Relaxed structures from a DFT study of a free-standing (101) film of 6 cation layers cut from tetragonal (P42/nmc) HfO2; indexed on a 3.6 × 3.6 × 5.2 Å cell, with 2 H2O taken up on each face, doped with 1 Al for Hf and 1 interstitial H per 45 Å² cell

They can include metastable forms, forms that only their symmetry keeps from distorting, and reference structures, such as a clean host or a free molecule. Many lattices were held, and may come from another functional. Learned potentials proposed many of the starting structures, and made any amorphous part.

A film (1 Al, 9 H, 23 Hf and 52 O atoms), relaxed in r2SCAN+rVV10:
85
Lattice="7.1306 0 0 3.5653 6.2695 0 0 0 34.7" pbc="T T F"
H 1.805 1.462 7.009
H 5.044 0.39 7.334
O 5.72 0.903 7.786
O 2.182 1.805 7.821
H 6.986 0.025 8.056
H 1.91 3.22 8.237
O 4.171 5.834 8.553
O 8.924 4.053 8.825
O 5.237 3.411 9.15
O 7.225 6.188 9.274
Hf 1.809 0.938 9.637
Hf 5.197 1.347 9.697
Hf 7.014 4.2 9.724
O 7.224 2.029 9.832
Hf 3.582 4.368 9.933
O 3.305 2.267 10.366
O 5.339 5.399 10.75
O 9.462 5.894 10.752
O 7.593 3.983 11.619
O 5.349 1.961 11.922
O 1.57 1.4 12.083
O 3.613 4.212 12.107
Hf 3.405 2.207 12.595
Hf 8.877 5.339 12.629
O 3.571 0.073 12.801
Hf 5.155 5.628 12.78
Hf 7.062 2.399 12.869
O 6.889 0.22 13.405
O 8.921 3.48 13.693
O 5.823 3.938 13.745
O 4 2.03 14.577
O 5.327 6.26 14.921
O 7.149 2.249 15.028
O 8.67 5.721 15.053
Hf 6.94 0.26 15.596
Hf 5.267 3.373 15.619
Hf 8.694 3.659 15.717
Hf 3.476 0.458 15.84
O 3.535 4.395 15.827
O 6.886 4.502 16.375
O 5.345 1.53 16.658
O 2.214 1.974 16.702
O 0.352 0.118 17.578
O 3.587 0.277 17.962
O 5.097 3.756 18.018
O 8.865 4.183 17.992
Hf 1.688 1.495 18.613
Hf 6.915 4.583 18.596
Hf 5.144 1.665 18.67
Hf 3.486 4.764 18.807
O 7.055 2.442 18.878
O 3.388 2.464 19.383
O 5.305 5.923 19.566
O 9.266 6.218 19.667
O 7.133 4.521 20.653
O 3.704 4.521 20.874
O 1.524 1.837 21.033
O 5.343 2.042 21.209
Hf 3.339 2.629 21.629
Hf 5.297 5.839 21.598
Hf 8.883 6.004 21.613
Hf 7.074 2.876 21.923
O 3.501 0.503 21.99
O 7.106 0.323 22.454
O 8.832 4.159 22.478
O 5.697 4.244 22.887
O 3.25 2.587 23.634
O 7.582 2.465 23.86
O 8.738 6.229 24.272
O 2.011 0.057 24.521
Hf 8.974 3.982 24.529
Hf 7.148 0.608 24.613
Al 5.433 4.401 24.668
Hf 3.653 1.176 25.024
O 3.673 4.824 24.969
O 5.192 2.667 25.334
O 7.106 4.411 25.553
H 5.848 2.456 26.027
O 2.286 2.56 26.035
H 7.2 5.104 26.25
H 1.533 2.188 26.531
O 7.087 1.194 26.558
O 3.985 0.406 26.884
H 6.593 0.728 27.238
H 3.615 0.766 27.691

A film (1 Al, 9 H, 23 Hf and 52 O atoms), relaxed in r2SCAN+rVV10:
85
Lattice="7.1306 0 0 3.5653 6.2695 0 0 0 34.6" pbc="T T F"
H 1.547 1.483 7.008
H 5.079 0.578 7.248
O 5.752 1.036 7.759
O 1.999 1.86 7.765
H 7.016 0.108 8.001
H 8.97 3.245 8.16
O 4.183 5.925 8.512
O 8.907 4.072 8.776
O 5.339 3.48 9.125
O 3.642 0.015 9.191
Hf 1.832 1.037 9.636
Hf 5.21 1.398 9.676
Hf 7.051 4.335 9.712
Hf 3.599 4.419 9.847
O 7.229 2.078 10.134
O 3.384 2.331 10.239
O 9.393 5.862 10.614
O 5.312 5.514 10.689
O 7.387 4.227 11.666
O 3.605 4.237 11.947
O 5.311 1.65 11.994
O 1.8 1.443 12.067
Hf 8.986 5.507 12.597
Hf 3.507 2.34 12.677
Hf 7.153 2.383 12.651
Hf 5.316 5.56 12.732
O 3.626 0.047 13.24
O 7.135 0.189 13.263
O 8.9 3.627 13.523
O 5.527 3.693 13.561
O 3.488 2.177 14.706
O 7.194 2.239 14.722
O 9.024 5.727 14.989
O 5.382 5.82 15.061
Hf 3.705 0.309 15.576
Hf 5.494 3.549 15.609
Hf 8.986 3.478 15.561
Hf 7.174 0.406 15.662
O 7.25 4.413 16.174
O 3.65 4.228 16.252
O 5.369 1.649 16.38
O 1.611 1.712 16.627
O 3.602 0.285 17.621
O 6.838 0.061 17.652
O 5.555 3.731 17.915
O 8.942 3.836 18.218
Hf 5.44 1.486 18.446
Hf 3.762 4.541 18.548
Hf 1.935 1.64 18.649
Hf 7.195 4.761 18.656
O 3.743 2.439 19.064
O 7.16 2.124 19.315
O 5.334 5.96 19.311
O 8.578 6.129 19.679
O 6.768 4.352 20.624
O 3.616 4.572 20.589
O 2.016 1.828 20.904
O 5.309 1.942 21.42
Hf 5.35 5.767 21.413
Hf 7.313 2.585 21.536
Hf 8.963 6.057 21.644
Hf 3.588 2.892 21.81
O 7.245 0.489 21.975
O 8.881 4.124 22.314
O 3.48 0.158 22.358
O 4.91 4.274 22.809
O 7.379 2.575 23.545
O 3.035 2.424 23.709
O 9.029 6.215 24.086
Hf 8.769 3.945 24.4
O 1.482 0.031 24.545
Hf 3.458 0.574 24.488
Al 5.191 4.395 24.586
Hf 6.962 1.162 24.925
O 6.97 4.799 24.87
O 5.435 2.665 25.234
O 3.488 4.374 25.438
H 4.76 2.426 25.901
O 8.344 2.537 25.925
H 3.378 5.063 26.135
O 3.583 1.175 26.426
H 1.969 2.17 26.42
O 6.547 0.387 26.768
H 4.14 0.728 27.071
H 6.896 0.73 27.592

A film (1 Al, 9 H, 23 Hf and 52 O atoms), relaxed in r2SCAN+rVV10:
85
Lattice="7.1306 0 0 3.5653 6.2695 0 0 0 34.6" pbc="T T F"
H 1.006 1.552 7.017
H 5.023 0.658 7.362
O 1.626 1.826 7.696
O 5.709 1.071 7.896
H 6.864 0.036 8.114
H 8.746 3.22 8.17
O 4.045 5.813 8.582
O 8.767 3.991 8.844
O 3.494 0.048 9.088
O 5.318 3.476 9.433
Hf 1.69 1.027 9.565
Hf 5.065 1.377 9.816
Hf 3.461 4.367 9.929
Hf 7.022 4.48 9.895
O 3.19 2.304 10.275
O 7.112 1.808 10.416
O 9.059 5.735 10.62
O 5.352 5.641 10.852
O 7.492 4.034 11.792
O 3.492 4.332 11.956
O 5.042 1.513 12.054
O 1.704 1.518 12.601
Hf 6.872 2.29 12.712
Hf 8.798 5.481 12.682
Hf 3.424 2.507 12.927
Hf 5.088 5.658 12.916
O 6.831 0.249 13.443
O 5.352 3.679 13.495
O 7.046 6.018 13.531
O 9.264 3.88 13.936
O 3.991 1.985 14.788
O 7.115 2.457 14.778
O 5.048 5.72 15.095
Hf 5.24 3.512 15.63
Hf 3.311 0.299 15.748
O 8.859 5.85 15.67
Hf 7.018 0.627 15.842
Hf 8.692 3.712 15.906
O 1.772 1.709 16.436
O 6.848 4.534 16.44
O 3.524 3.936 16.573
O 5.793 1.962 16.895
O 0.448 0.014 17.718
O 3.572 0.515 17.767
O 8.632 3.762 18.084
Hf 1.685 1.548 18.607
O 5.329 3.889 18.675
Hf 3.349 4.607 18.723
Hf 7.036 4.939 18.821
Hf 5.151 1.773 18.859
O 3.308 2.56 19.382
O 8.934 6.031 19.394
O 7.109 1.981 19.549
O 2.238 0.009 19.884
O 7.565 4.347 20.697
O 3.598 4.788 20.751
O 5.094 1.827 21.048
Hf 8.872 5.882 21.518
O 1.784 1.948 21.621
Hf 6.947 2.648 21.68
Hf 3.507 2.937 21.859
Hf 5.199 6.109 21.882
O 6.914 0.607 22.28
O 5.366 4.084 22.446
O 3.624 0.043 22.547
O 9.342 4.318 22.788
O 7.177 2.834 23.736
O 3.892 2.363 23.766
O 1.621 0.074 24.072
Al 3.63 0.543 24.402
Hf 5.364 3.957 24.53
O 5.458 0.054 24.584
Hf 8.773 4.194 24.694
Hf 7.161 1.101 24.967
O 6.994 4.989 25.146
O 3.588 4.374 25.547
O 5.759 2.487 25.891
O 8.566 2.531 25.852
O 3.503 1.182 26.131
H 2.279 2.048 26.152
H 4.927 2.017 26.186
H 3.689 5.061 26.281
H 3.432 0.437 26.734
O 0.285 0.23 26.779
H 0.511 0.697 27.583

A film (1 Al, 9 H, 23 Hf and 52 O atoms), relaxed in r2SCAN+rVV10:
85
Lattice="7.1306 0 0 3.5653 6.2695 0 0 0 34.7" pbc="T T F"
H 1.012 1.451 6.98
H 4.968 0.569 7.339
O 1.605 1.741 7.676
O 5.653 0.985 7.871
H 10.381 6.225 8.089
H 8.709 3.141 8.151
O 3.997 5.735 8.558
O 8.722 3.911 8.824
O 7.014 6.224 9.083
O 5.268 3.391 9.4
Hf 1.645 0.942 9.546
Hf 5.019 1.292 9.792
Hf 3.42 4.286 9.912
Hf 6.971 4.379 9.871
O 3.147 2.22 10.25
O 7.068 1.746 10.382
O 9.032 5.658 10.604
O 5.286 5.549 10.828
O 7.436 3.959 11.773
O 3.444 4.236 11.942
O 5.002 1.437 12.033
O 1.656 1.435 12.567
Hf 6.83 2.209 12.695
Hf 8.755 5.398 12.658
Hf 3.38 2.413 12.91
Hf 5.044 5.573 12.894
O 6.789 0.163 13.417
O 5.309 3.598 13.484
O 7.001 5.952 13.502
O 9.206 3.79 13.911
O 3.94 1.906 14.777
O 7.068 2.363 14.762
O 5.005 5.645 15.079
Hf 5.196 3.428 15.616
O 8.814 5.771 15.636
Hf 3.269 0.213 15.735
Hf 6.97 0.541 15.828
Hf 8.653 3.635 15.879
O 1.733 1.634 16.419
O 6.81 4.444 16.406
O 3.48 3.87 16.554
O 5.741 1.88 16.889
O 3.957 6.212 17.706
O 3.529 0.401 17.757
O 8.591 3.702 18.067
Hf 1.643 1.484 18.564
O 5.296 3.827 18.67
Hf 3.312 4.523 18.712
Hf 7.012 4.854 18.829
Hf 5.128 1.696 18.868
O 3.275 2.466 19.312
O 8.907 5.964 19.418
O 7.092 1.942 19.539
O 5.724 6.212 19.861
O 7.524 4.308 20.729
O 3.509 4.643 20.752
O 5.06 1.808 21.061
Hf 8.872 5.779 21.558
O 1.78 1.936 21.691
Hf 6.91 2.583 21.693
Hf 5.229 6.071 21.82
Hf 3.495 2.927 21.943
O 6.949 0.502 22.185
O 5.366 4.119 22.441
O 3.612 0.095 22.512
O 9.328 4.298 22.958
O 6.852 2.593 23.7
O 4.067 2.417 23.825
O 5.19 6.203 24.217
Hf 5.459 3.942 24.543
Hf 3.633 0.575 24.624
O 5.603 0.03 24.712
Al 9.029 4.396 24.737
O 7.249 4.802 25.03
Hf 7.259 1.158 25.057
O 1.663 2.658 25.365
O 3.606 4.366 25.578
H 2.334 2.42 26.037
O 5.877 2.532 26.065
H 3.72 5.057 26.273
O 3.505 1.176 26.563
H 5.123 2.164 26.56
O 0.561 0.387 26.896
H 2.944 0.728 27.204
H 7.346 0.734 27.72

A film (1 Al, 9 H, 23 Hf and 52 O atoms), relaxed in r2SCAN+rVV10:
85
Lattice="7.1306 0 0 3.5653 6.2695 0 0 0 34.8" pbc="T T F"
H 1.782 1.436 7.002
H 5.013 0.353 7.313
O 5.687 0.871 7.763
O 2.155 1.782 7.815
H 10.522 6.268 8.037
H 1.879 3.189 8.225
O 4.14 5.807 8.535
O 8.89 4.028 8.809
O 5.2 3.381 9.125
O 7.192 6.16 9.257
Hf 1.774 0.909 9.629
Hf 5.163 1.319 9.672
Hf 6.977 4.171 9.701
O 7.188 2.002 9.806
Hf 3.55 4.341 9.913
O 3.271 2.239 10.35
O 5.308 5.364 10.731
O 9.434 5.87 10.732
O 7.56 3.953 11.595
O 5.317 1.939 11.898
O 1.531 1.364 12.051
O 3.583 4.184 12.088
Hf 3.368 2.175 12.568
Hf 8.843 5.307 12.602
O 3.538 0.044 12.767
Hf 7.027 2.37 12.846
Hf 5.123 5.594 12.765
O 6.852 0.192 13.387
O 8.893 3.439 13.659
O 5.799 3.911 13.736
O 3.989 1.984 14.549
O 5.298 6.262 14.884
O 7.117 2.219 15.01
O 8.629 5.685 15.01
Hf 6.9 0.225 15.561
Hf 5.232 3.316 15.609
Hf 8.654 3.64 15.68
Hf 3.45 0.428 15.806
O 3.513 4.364 15.752
O 6.83 4.477 16.35
O 5.332 1.481 16.669
O 2.19 1.956 16.659
O 0.379 0.034 17.539
O 8.837 4.24 17.849
O 3.51 0.264 17.938
O 5.045 3.736 18.035
Hf 1.657 1.394 18.517
Hf 6.896 4.553 18.546
Hf 5.067 1.663 18.725
Hf 3.398 4.756 18.78
O 7.067 2.39 18.852
O 3.212 2.474 19.377
O 9.189 6.219 19.643
O 5.332 5.888 19.661
O 7.502 4.414 20.51
O 5.247 2.367 20.804
O 3.535 4.567 20.858
O 1.564 1.773 21.266
Al 8.705 5.584 21.296
Hf 3.39 2.675 21.571
Hf 6.969 2.818 21.726
Hf 5.011 5.977 21.671
O 6.565 0.405 22.029
O 3.716 0.36 22.074
O 8.864 4.142 22.557
O 5.597 4.268 22.556
H 6.278 0.451 22.975
O 6.881 2.426 23.718
O 3.67 2.619 23.705
O 1.616 0.322 23.836
Hf 3.591 0.594 24.231
O 5.574 0.066 24.369
Hf 5.475 3.824 24.546
Hf 9.13 4.186 24.523
O 7.155 4.877 24.926
Hf 7.274 0.908 25.226
O 3.803 4.794 25.217
O 1.496 2.591 25.714
O 5.756 2.355 25.974
O 3.471 1.096 26.25
H 2.253 2.155 26.194
H 4.981 1.951 26.421
H 3.248 0.409 26.884
O 0.444 0.446 27.122
H 7.559 1.128 27.798

A film (1 Al, 9 H, 23 Hf and 52 O atoms), relaxed in r2SCAN+rVV10:
85
Lattice="7.1306 0 0 3.5653 6.2695 0 0 0 34.3" pbc="T T F"
H 1.658 1.527 6.997
H 5.016 0.525 7.29
O 5.691 1.016 7.767
O 2.062 1.888 7.788
H 6.958 0.118 8.024
H 8.972 3.288 8.194
O 4.136 5.929 8.525
O 8.874 4.121 8.793
O 5.221 3.495 9.13
O 3.61 0.02 9.227
Hf 1.767 1.037 9.629
Hf 5.156 1.425 9.679
Hf 6.978 4.312 9.695
O 7.174 2.114 9.937
Hf 3.54 4.45 9.89
O 3.288 2.348 10.316
O 5.296 5.506 10.713
O 9.395 5.943 10.685
O 7.453 4.168 11.614
O 5.274 1.838 11.984
O 3.601 4.272 12.018
O 1.599 1.454 12.051
Hf 3.365 2.322 12.595
Hf 8.842 5.502 12.613
Hf 7.061 2.454 12.773
Hf 5.167 5.628 12.75
O 3.505 0.162 13.076
O 6.957 0.199 13.358
O 8.868 3.643 13.554
O 5.727 3.877 13.672
O 3.668 2.329 14.636
O 7.334 2.185 14.813
O 8.717 5.765 14.995
O 5.283 5.948 15.103
Hf 6.913 0.356 15.595
Hf 5.225 3.637 15.647
Hf 8.802 3.551 15.608
Hf 3.493 0.532 15.684
O 3.44 4.505 16.182
O 7.051 4.253 16.347
O 5.342 1.716 16.4
O 2.158 1.871 16.703
O 3.897 0.105 17.637
O 7.189 0.433 17.646
O 5.16 3.831 17.922
O 8.885 3.904 18.252
Hf 5.272 1.547 18.468
Hf 6.952 4.644 18.576
Hf 3.503 4.877 18.624
Hf 1.663 1.737 18.736
O 6.913 2.519 19.232
O 3.598 2.117 19.351
O 5.417 6.068 19.424
O 9.217 6.154 19.659
O 3.997 4.377 20.503
O 7.129 4.7 20.669
O 1.671 2.273 20.8
Al 5.383 5.568 21.229
O 5.301 1.853 21.409
Hf 3.453 2.759 21.562
Hf 7.053 2.822 21.624
Hf 8.698 6.06 21.62
O 0.28 0.276 21.828
O 3.184 0.446 22.131
O 9.061 4.213 22.434
O 5.435 4.213 22.502
H 0.564 0.449 22.741
O 7.39 2.434 23.567
O 3.514 2.66 23.733
O 5.339 0.282 23.829
O 1.442 0.037 24.314
Hf 3.373 0.674 24.369
Hf 8.77 3.894 24.428
Hf 5.053 4.186 24.442
O 7.045 4.871 24.8
Hf 6.889 0.903 25.113
O 3.262 4.805 25.251
O 5.65 2.627 25.645
O 1.418 2.304 25.765
H 4.925 2.234 26.188
O 3.683 1.052 26.337
H 2 2.071 26.504
H 4.267 0.554 26.924
O 6.487 0.536 27.029
H 10.23 5.901 27.303

A film (1 Al, 9 H, 23 Hf and 52 O atoms), relaxed in r2SCAN+rVV10:
85
Lattice="7.1306 0 0 3.5653 6.2695 0 0 0 34.7" pbc="T T F"
H 1.72 1.534 6.999
H 5.033 0.501 7.31
O 5.709 1 7.778
O 2.121 1.881 7.798
H 6.97 0.107 8.044
H 1.878 3.293 8.216
O 4.151 5.915 8.542
O 8.902 4.124 8.81
O 5.232 3.49 9.152
O 3.638 0.005 9.252
Hf 1.792 1.024 9.627
Hf 5.178 1.423 9.691
Hf 7.002 4.291 9.716
O 7.204 2.105 9.885
Hf 3.56 4.446 9.918
O 3.294 2.344 10.342
O 5.32 5.492 10.737
O 9.427 5.956 10.726
O 7.541 4.106 11.619
O 5.31 1.941 11.941
O 1.591 1.472 12.088
O 3.594 4.283 12.071
Hf 3.393 2.302 12.607
Hf 8.867 5.451 12.633
Hf 7.051 2.464 12.826
Hf 5.151 5.677 12.767
O 3.543 0.145 12.963
O 6.924 0.268 13.387
O 8.893 3.597 13.651
O 5.756 3.945 13.681
O 3.845 2.216 14.615
O 7.144 2.29 14.935
O 5.284 6.078 15.006
O 8.738 5.8 15.053
Hf 6.952 0.361 15.628
Hf 5.287 3.54 15.623
Hf 8.757 3.642 15.689
Hf 3.471 0.507 15.753
O 3.509 4.455 16.095
O 7.012 4.484 16.33
O 5.313 1.657 16.552
O 2.057 1.891 16.628
O 7.255 0.313 17.685
O 3.522 0.29 17.81
O 5.244 3.862 17.979
O 8.871 3.928 18.072
Hf 5.314 1.604 18.561
Hf 7.025 4.679 18.616
Hf 1.777 1.589 18.684
Hf 3.51 4.758 18.668
O 7.042 2.452 19.187
O 3.628 2.407 19.291
O 8.972 6.101 19.518
O 5.316 5.948 19.595
O 3.322 4.504 20.653
O 7.144 4.591 20.696
O 1.768 2.112 20.811
O 5.362 1.782 21.275
Al 5.566 5.637 21.35
Hf 8.953 5.88 21.547
Hf 3.526 2.723 21.575
Hf 7.175 2.718 21.628
O 0.367 0.28 21.896
O 3.322 0.358 22.146
O 5.267 4.154 22.402
O 8.865 4.053 22.517
H 0.606 0.382 22.84
O 7.276 2.375 23.623
O 3.507 2.577 23.73
O 5.407 0.168 23.821
Hf 3.458 0.565 24.29
O 5.047 6.263 24.28
Hf 5.052 4.107 24.42
Hf 8.749 3.812 24.5
O 7.025 4.798 24.834
Hf 6.92 0.836 25.142
O 3.294 4.73 25.216
O 5.593 2.536 25.655
O 1.355 2.27 25.851
H 4.86 2.132 26.181
O 3.619 1.003 26.301
H 2.075 1.903 26.404
H 3.909 0.357 26.951
O 6.654 0.421 27.056
H 6.666 1.133 27.701

A film (1 Al, 9 H, 23 Hf and 52 O atoms), relaxed in r2SCAN+rVV10:
85
Lattice="7.1306 0 0 3.5653 6.2695 0 0 0 34.3" pbc="T T F"
H 1.737 1.56 6.995
H 5.037 0.523 7.309
O 5.712 1.024 7.775
O 2.131 1.907 7.797
H 6.974 0.134 8.04
H 9.015 3.32 8.212
O 4.156 5.942 8.538
O 8.906 4.152 8.805
O 5.234 3.517 9.144
O 3.643 0.03 9.251
Hf 1.796 1.05 9.624
Hf 5.181 1.45 9.687
Hf 7.005 4.316 9.711
O 7.208 2.132 9.875
Hf 3.564 4.473 9.914
O 3.297 2.371 10.34
O 5.325 5.517 10.734
O 9.433 5.984 10.724
O 7.549 4.128 11.613
O 5.316 1.977 11.935
O 1.591 1.498 12.083
O 3.599 4.31 12.069
Hf 3.396 2.327 12.601
Hf 8.871 5.475 12.627
Hf 7.054 2.492 12.825
Hf 5.153 5.706 12.764
O 3.548 0.172 12.945
O 6.924 0.296 13.385
O 8.899 3.621 13.65
O 5.765 3.977 13.683
O 3.858 2.236 14.608
O 7.15 2.318 14.937
O 8.735 5.825 15.05
O 5.289 6.12 14.998
Hf 6.952 0.385 15.623
Hf 5.288 3.562 15.62
Hf 8.756 3.673 15.688
Hf 3.473 0.537 15.756
O 3.513 4.484 16.078
O 7.008 4.514 16.331
O 5.318 1.681 16.552
O 2.074 1.929 16.633
O 7.27 0.34 17.68
O 3.529 0.318 17.815
O 5.238 3.888 17.977
O 8.872 3.965 18.07
Hf 5.312 1.635 18.56
Hf 7.019 4.704 18.611
Hf 1.776 1.616 18.684
Hf 3.508 4.79 18.677
O 7.042 2.485 19.184
O 3.627 2.434 19.295
O 8.996 6.139 19.521
O 5.319 5.974 19.598
O 3.32 4.528 20.658
O 7.163 4.628 20.693
O 1.765 2.138 20.813
O 5.365 1.81 21.279
Al 5.574 5.674 21.354
Hf 8.953 5.91 21.55
Hf 3.526 2.744 21.577
Hf 7.174 2.755 21.625
O 0.371 0.304 21.899
O 3.327 0.389 22.156
O 5.282 4.182 22.392
O 8.872 4.082 22.525
H 0.606 0.421 22.841
O 7.276 2.406 23.62
O 3.516 2.604 23.725
O 5.415 0.199 23.833
O 1.476 0.011 24.298
Hf 3.458 0.595 24.323
Hf 5.069 4.127 24.409
Hf 8.756 3.822 24.503
O 7.038 4.82 24.82
Hf 6.907 0.86 25.146
O 3.311 4.724 25.25
O 5.617 2.571 25.648
O 1.359 2.266 25.848
H 4.893 2.212 26.208
O 3.611 1.032 26.312
H 2.062 1.926 26.437
H 4.176 0.55 26.93
O 6.352 0.44 27.018
H 10.118 5.814 27.305

A film (1 Al, 9 H, 23 Hf and 52 O atoms), relaxed in r2SCAN+rVV10:
85
Lattice="7.1306 0 0 3.5653 6.2695 0 0 0 34.9" pbc="T T F"
H 2.086 1.205 7.024
H 5.253 0.23 7.543
O 2.418 1.506 7.87
O 5.957 0.696 8.005
H 3.671 5.968 8.242
H 2.206 2.962 8.376
O 4.419 5.511 8.723
O 9.232 3.73 9.027
O 7.475 5.884 9.438
O 5.557 3.176 9.498
Hf 2.104 0.666 9.688
Hf 5.478 1.082 9.93
Hf 7.367 3.917 9.973
O 7.537 1.727 10.075
Hf 3.857 4.095 10.197
O 3.577 1.949 10.583
O 9.662 5.595 10.879
O 5.486 5.312 11.035
O 7.796 3.773 11.879
O 5.661 1.56 12.205
O 3.753 3.951 12.33
O 1.882 1.325 12.689
Hf 9.141 5.212 12.809
Hf 3.794 1.983 12.934
Hf 5.4 5.485 13.064
O 7.389 6.113 13.142
Hf 7.3 2.254 13.25
O 3.565 6.214 13.763
O 5.857 3.686 13.895
O 8.878 3.629 14.144
O 4.092 1.942 14.926
O 7.117 2.063 15.327
O 5.647 5.885 15.305
Hf 5.478 3.356 15.898
O 8.965 5.825 15.861
Hf 0.239 0.156 16.021
Hf 8.908 3.702 16.147
Hf 3.673 0.457 16.329
O 3.753 4.298 16.29
O 2.068 1.806 16.855
O 7.067 4.276 16.87
O 5.071 1.889 17.325
O 0.314 0.205 18.028
O 3.284 0.16 18.335
O 9.155 3.962 18.439
Hf 1.849 1.581 18.889
O 5.287 4.041 19.054
Hf 7.301 4.622 19.17
Hf 5.298 1.94 19.346
O 7.263 2.503 19.444
Hf 3.564 4.985 19.406
O 8.921 6.222 19.931
O 3.396 2.326 20.045
O 1.3 0.175 20.383
H 8.146 2.29 21.155
O 7.195 4.617 21.158
O 3.116 4.597 21.367
O 5.548 2.206 21.618
Hf 8.716 6.022 22.015
O 8.391 2.298 22.1
Hf 3.679 2.844 22.255
Hf 1.512 0.047 22.381
O 3.433 0.781 22.445
Al 6.859 3.386 22.565
O 5.238 4.368 22.991
O 6.775 0.24 23.138
O 8.183 4.559 23.352
O 6.56 2.734 24.292
O 3.364 2.918 24.256
O 1.753 0.33 24.588
O 4.998 0.341 25.123
Hf 5.146 4.219 25.12
Hf 6.967 0.966 25.198
Hf 8.664 4.478 25.238
Hf 3.299 1.232 25.711
O 3.414 5.15 25.735
O 6.828 4.863 26
O 1.58 2.587 26.159
O 4.663 2.75 26.482
H 8.286 2.36 27.012
H 5.353 2.347 27.061
O 6.762 1.347 27.21
O 2.947 0.8 27.599
H 6.559 6.131 27.803
H 6.672 0.663 27.876

A film (1 Al, 9 H, 23 Hf and 52 O atoms), relaxed in r2SCAN+rVV10:
85
Lattice="7.1306 0 0 3.5653 6.2695 0 0 0 34.5" pbc="T T F"
H 1.737 1.351 6.988
H 5.014 0.478 7.368
O 2.183 1.645 7.784
O 5.725 0.899 7.862
H 3.497 6.115 8.123
H 2.024 3.048 8.26
O 4.229 5.68 8.626
O 9.062 3.849 8.896
O 7.233 6.021 9.311
O 5.39 3.375 9.415
Hf 1.909 0.818 9.638
Hf 5.287 1.261 9.78
Hf 7.222 4.075 9.839
O 7.337 1.897 10.009
Hf 3.655 4.242 10.087
O 3.432 2.083 10.444
O 9.43 5.759 10.669
O 5.174 5.528 11.017
O 7.492 4.06 11.782
O 5.519 1.592 12.199
O 3.359 4.047 12.153
O 1.707 1.559 12.634
Hf 9.019 5.513 12.628
Hf 3.659 2.196 12.942
Hf 5.328 5.658 13.034
O 3.658 0.079 13.054
Hf 7.145 2.515 13.111
O 10.616 6.261 13.73
O 5.41 3.732 13.796
O 8.501 4.047 14.067
O 3.294 2.161 14.91
H 8.279 5.571 14.957
O 6.992 2.227 15.139
O 5.649 5.929 15.37
O 8.578 6.251 15.584
Hf 7.282 0.334 15.892
Hf 5.468 3.697 15.938
Hf 8.964 3.472 15.957
O 3.551 4.528 16.097
Al 3.479 0.83 16.206
O 7.237 4.203 16.713
O 1.733 1.636 16.875
O 4.839 2.052 16.938
O 6.756 0.246 17.85
O 3.498 0.34 18.046
O 5.3 4.216 18.166
O 9.075 3.858 18.285
Hf 5.348 1.548 18.83
Hf 7.21 4.7 18.791
Hf 1.948 1.726 18.949
Hf 3.611 4.837 19.017
O 7.135 2.459 19.35
O 3.708 2.569 19.579
O 5.047 6.23 19.797
O 8.793 6 19.862
O 6.709 4.52 20.822
O 3.561 4.7 21.045
O 1.868 1.963 21.176
O 5.379 1.918 21.404
Hf 7.232 2.787 21.778
Hf 5.375 5.907 21.806
Hf 3.596 2.806 21.923
Hf 9.073 6.04 21.917
O 3.606 0.336 22.502
O 7.257 0.643 22.487
O 8.8 4.117 22.544
O 5.059 4.136 22.895
O 7.153 2.842 23.83
O 3.055 2.432 23.862
O 9.134 6.023 24.219
O 5.28 6.238 24.516
Hf 8.895 3.916 24.643
Hf 5.47 4.028 24.833
Hf 3.721 0.671 24.859
Hf 7.114 1.042 24.876
O 5.274 2.062 25.318
O 7.21 4.867 25.409
O 3.575 4.25 25.721
O 8.309 2.419 25.997
H 3.49 5.081 26.329
H 1.913 1.97 26.512
O 6.858 0.198 26.732
O 3.186 1.055 26.771
H 3.862 1.528 27.264
H 7.275 0.566 27.512

A film (1 Al, 9 H, 23 Hf and 52 O atoms), relaxed in r2SCAN+rVV10:
85
Lattice="7.1306 0 0 3.5653 6.2695 0 0 0 34.4" pbc="T T F"
H 1.887 1.49 7.008
H 5.077 0.459 7.488
O 2.216 1.818 7.846
O 5.77 0.955 7.934
H 7.025 0.024 8.168
H 1.965 3.273 8.325
O 4.215 5.826 8.645
O 8.988 4.062 8.952
O 5.312 3.436 9.329
O 7.287 6.2 9.365
Hf 1.879 0.966 9.654
Hf 5.256 1.366 9.855
Hf 7.089 4.225 9.869
O 7.307 2.038 9.979
Hf 3.646 4.384 10.076
O 3.344 2.267 10.495
O 5.367 5.498 10.875
O 9.509 5.907 10.863
O 7.61 4.028 11.769
O 5.423 1.969 12.088
O 3.68 4.237 12.217
O 1.607 1.475 12.413
O 3.631 0.126 12.844
Hf 3.478 2.254 12.792
Hf 8.928 5.414 12.751
Hf 5.225 5.677 12.907
Hf 7.098 2.49 13.06
O 6.933 0.168 13.659
O 8.945 3.647 13.875
O 5.846 4.041 13.952
O 4.042 2.086 14.736
H 1.757 1.111 14.976
O 2.01 0.185 15.128
O 7.23 2.249 15.146
O 8.475 5.874 15.438
Hf 6.755 0.354 15.817
Hf 5.238 3.479 15.83
Hf 8.672 3.768 15.916
O 3.544 4.566 16.003
Al 3.626 0.82 16.081
O 6.88 4.291 16.654
O 5.325 1.673 16.831
O 2.331 2.079 16.761
O 0.254 0.291 17.749
O 3.536 0.34 17.922
O 5.116 3.851 18.244
O 8.873 4.119 18.154
Hf 1.76 1.603 18.682
Hf 6.944 4.743 18.739
Hf 5.171 1.726 18.901
Hf 3.481 4.857 18.914
O 7.098 2.472 19.294
O 3.412 2.522 19.508
O 5.315 6.059 19.685
O 8.999 6.141 19.724
O 6.964 4.599 20.839
O 3.59 4.677 20.92
O 1.745 1.814 21.201
O 5.292 1.995 21.163
Hf 7.153 2.751 21.686
Hf 3.475 2.767 21.833
Hf 5.322 5.918 21.77
Hf 8.959 5.945 21.759
O 3.603 0.394 22.417
O 7.091 0.57 22.381
O 8.883 4.052 22.478
O 5.098 4.06 22.754
O 7.168 2.784 23.729
O 3.079 2.424 23.82
O 9.076 5.956 24.187
O 5.253 6.213 24.28
Hf 8.875 3.869 24.582
Hf 5.424 3.955 24.708
Hf 3.695 0.623 24.762
Hf 7.075 0.982 24.762
O 5.271 2.005 25.226
O 7.132 4.808 25.307
O 3.569 4.221 25.642
O 8.286 2.357 25.906
H 3.506 5.055 26.254
H 1.883 1.909 26.425
O 6.909 0.157 26.639
O 3.162 0.987 26.678
H 3.831 1.445 27.194
H 7.365 0.537 27.392
